Computed values

orthorhombic SiP / RPBE//rev-vdW-DF2 (remark: not checked against measurements) / enthalpy of formation at 298 K from solid Si and black phosphorus (harmonic approximation): -0.179 eV per atom